Calculated properties

When a free-standing 2D crystal of RhTeCl (C2/m, monoclinic) (1 layer) is calculated with HSE06+D3(BJ), the VBM depth below vacuum is 6.43 eV.
We ran DFT-PBEsol on a slab model of the (11-20) surface of Ti2SnN (about 8 Å thick (on the ordered crystal's own axes)) and found that its lattice parameter a is 5.324 angstrom, its lattice parameter b is 7.062 angstrom, its mean nearest-neighbor separation is 2.207 angstrom and its separation of the outermost nuclei along the surface normal is 6.600 angstrom.
When Al2Zr2TeSe (P4mm, tetragonal) is calculated with SCAN+rVV10 (remark: doubtful: it includes the strain energy of another functional's geometry), the mixing energy relative to AlZrTe and AlZrSe in the P4/nmm structure is 13.45 meV per atom.
When Ti2MoAl (110) (P4/mmm, tetragonal) (13.7 Å film) is calculated with HSEsol+SOC (remark: doubtful: it includes the strain energy of another functional's geometry), the specific surface energy is 2.54 J/m².
We ran HISS on TaCo2B4 (001) (Immm, orthorhombic) (12.4 Å film) and found that its N(E) within ~0.2 eV of EF is 0.286 states/eV per atom.
We ran DFT-PBEsol on a v_Mg^{0} center in BaCa6Mg2 (P4/mmm, tetragonal) (36-atom cell) and found that its N(E) within ~0.4 eV of EF is 1.252 states/eV per atom.
When Ag substituting for Si in B20 CoSi (P213) (6.25% Ag) is calculated with PBEsol+SOC (remark: doubtful: the moment doesn't fit the electron count, so bands are partly filled on this k-mesh), the total spin moment per cell is 1.697 μ_B, the largest single-site spin moment (m_max) is 0.188 μ_B and the maximum magnitude of the site-projected orbital moment is 0.009 μ_B.
We ran HSE06+D3(BJ) on a free-standing 2D crystal of Ti2SbTe2 (R-3m, rhombohedral) (1 layer) and found that its E_vac − EF is 4.69 eV.
When Al substituting for Ge in α-ThSi2-type LaGe2 (I41/amd) (1 in 20) is calculated with DFT (r2SCAN), the lattice parameter a is 4.346 angstrom, the unit-cell parameter c is 15.31 angstrom, the mean distance between the dopant and its 3 nearest neighbours is 2.469 angstrom and the relative change in volume per atom is -0.153 %.
We ran DFT (r2SCAN) on a Nb_W center in ZnWF6 (R-3, rhombohedral) (1 in 4) (remark: doubtful) and found that its ΔE_sub is -3.95 eV.
We ran hybrid DFT (HSE06) on Al substituting for In (11-fold site) in ZrPtIn5 (P4/mmm) (1 in 20) and found that its N(E) within ~0.4 eV of EF is 0.358 states/eV per atom.
When a Ga_Zn center (12-fold site) in Hf3Zn3N (Fd-3m, cubic) (1 in 12) is calculated with DFT-PBEsol, the N(E) within ~0.4 eV of EF is 0.571 states/eV per atom.